Computed values

Within r2SCAN+rVV10, KBaUS$_4$ (space group I4mm, #107) is found to have an electron density of states mass of 9.1 m_e, an effective density of conduction states at 300 K of 6.9e+20 per cm³, a distance to the next conduction band of its spin of 0.00 eV, a hole density of states mass of 27 m_e, an effective density of valence states at 300 K of 3.5e+21 per cm³ and a distance to the next valence band of its spin of 0.19 eV.

Within r²SCAN, Sr$_4$CrN$_4$ (space group Pnma, #62) is found to have an electron density of states mass of 4.5 m_e, an effective density of conduction states at 300 K of 2.4e+20 per cm³, a distance to the next conduction band of 0.00 eV, a hole mass of 1.5 m_e, a hole density of states mass of 3.4 m_e and an effective density of valence states at 300 K of 1.6e+20 per cm³.